Computed values

With DFT (LDA), we obtain for orthorhombic TiMoRuPt (space group Pmmm) a N(E) within ~0.2 eV of EF of 0.996 states/eV per atom and an average Fermi velocity of 4.508 10⁵ m/s.

With DFT-PBEsol, we obtain for rhombohedral ordered Ge0.25Si0.75 (space group R-3) ((0001)-plane biaxial strain: +1%, cell clamped out of plane) a N(E) within ~0.2 eV of EF of 0.142 states/eV per atom, an energy relative to the unstrained structure of 2.303 meV/atom and an average in-plane stress (σxx + σyy)/2 (tensile > 0) of 1.943 GPa.

Calculations on tetragonal AgPtPd2 (space group P4/mmm) (at the lattice parameters of MgPtPd2) with HSE03 (remark: doubtful) yield a N(E) within ~0.2 eV of EF of 0.730 states/eV per atom and an average Fermi velocity of 3.892 10⁵ m/s.

With DFT-HSE06, we obtain for tetragonal BaIn2Ga2 (space group I4/mmm) (pressurized to 6 GPa) a N(E) within ~0.2 eV of EF of 0.175 states/eV per atom.

With rMS-RPBEl, we obtain for tetragonal CoCuSn4 (space group P4/mmm) a N(E) within ~0.2 eV of EF of 0.447 states/eV per atom.

With HISS, we obtain for orthorhombic dihafnium nitride (space group Pnnm) a N(E) within ~0.2 eV of EF of 0.293 states/eV per atom.

Calculations on monoclinic InGa3P2Bi2 (space group Pm) with PBEsol+D3(BJ) yield a N(E) within ~0.2 eV of EF of 0.135 states/eV per atom.

Calculations on BaVNiP2 (space group I-4m2) (-0.8% biaxial strain in the (110) plane) with DFT-HSE06 yield a N(E) within ~0.2 eV of EF of 0.149 states/eV per atom, a spin polarization near the Fermi level of 71.42 % and a maximum atom-resolved spin moment of 1.604 μ_B.

With optB86b-vdW, we obtain for Ta3Nb5Au2 (space group Amm2) (at 2 GPa) a N(E) within ~0.2 eV of EF of 0.923 states/eV per atom.

Calculations on Ti4N5 (space group I4/m) with r²SCAN+SOC yield a N(E) within ~0.2 eV of EF of 0.227 states/eV per atom.

Calculations on orthorhombic HfPtNiCu (space group Pmmm) with r²SCAN+SOC yield a N(E) within ~0.2 eV of EF of 0.689 states/eV per atom and an average Fermi velocity of 3.138 10⁵ m/s.

With DFT-HSE06, we obtain for Nb2InC (space group R3m) a N(E) within ~0.2 eV of EF of 0.353 states/eV per atom and an average Fermi velocity of 5.469 10⁵ m/s.

Calculations on hexagonal BaGeSb (space group P-6m2) with HSE03 (remark: doubtful) yield a N(E) within ~0.2 eV of EF of 0.376 states/eV per atom and an average Fermi velocity of 7.573 10⁵ m/s.

Calculations on tetragonal Au2AgZn (space group P4/mmm) (pressurized to 16 GPa) with WC yield a N(E) within ~0.2 eV of EF of 0.255 states/eV per atom and an average Fermi velocity of 12.22 10⁵ m/s.

With DFT-PBEsol, we obtain for ZnLaPtAu (space group R3m) (on the lattice of MgLaPtAu) a N(E) within ~0.2 eV of EF of 0.451 states/eV per atom, an average Fermi velocity of 5.934 10⁵ m/s, a direction-averaged Drude plasma frequency of 4.753 eV, an intraband plasma energy for polarisation parallel to the basal plane of 5.261 eV, a Drude ħω_p (c-axis component) of 3.525 eV and a ρ0λ averaged over transport directions of 15.64 10⁻¹⁶ Ω m².

Calculations on monoclinic BaAs3 (space group C2/m) (biaxially strained by -0.8% in the (001) plane) with r²SCAN+SOC yield a N(E) within ~0.2 eV of EF of 0.062 states/eV per atom.

With TPSS, we obtain for tetragonal Al4Sn (space group I4/m) a N(E) within ~0.2 eV of EF of 0.432 states/eV per atom.

With DFT-r2SCAN, we obtain for platinum (biaxially strained by +0.5% in the (110) plane) a N(E) within ~0.2 eV of EF of 1.749 states/eV per atom, an average Fermi velocity of 4.364 10⁵ m/s, a direction-averaged Drude plasma frequency of 8.808 eV, a ρ0λ averaged over transport directions of 3.617 10⁻¹⁶ Ω m², an energy relative to the unstrained structure of 0.654 meV/atom and an average in-plane stress (σxx + σyy)/2 (tensile > 0) of 1.409 GPa. When unstrained Pt (fcc, Fm-3m) is measured, the plasma energy is 5.15 eV (optical).

Calculations on W3VC4 (space group Pmm2) with LAK yield a N(E) within ~0.2 eV of EF of 0.404 states/eV per atom.

Calculations on cubic ordered InSb0.25P0.75 (space group Pm-3m) with AM05+SOC yield a N(E) within ~0.2 eV of EF of 0.568 states/eV per atom.

With DFT-HSE06, we obtain for titanium mononitride ([001]–[110] shear strain: +1.2%) a N(E) within ~0.2 eV of EF of 0.329 states/eV per atom and an average Fermi velocity of 9.065 10⁵ m/s.

With DFT-HSE06, we obtain for tetragonal YAu2Si2 (space group I4/mmm) a N(E) within ~0.2 eV of EF of 0.193 states/eV per atom.

Calculations on Hf4ZrRh (space group P4/mmm) with HISS yield a N(E) within ~0.2 eV of EF of 0.680 states/eV per atom.

Calculations on monoclinic Cu4ZnAl (space group C2/m) (biaxially strained by +1.5% in the (100) plane) with DFT-r2SCAN (remark: doubtful: it relaxed to a cell whose proportions differ from the given one's by over 8%) yield a N(E) within ~0.2 eV of EF of 0.255 states/eV per atom, an energy relative to the unstrained structure of 2.690 meV/atom and an average in-plane stress (σxx + σyy)/2 (tensile > 0) of 2.549 GPa.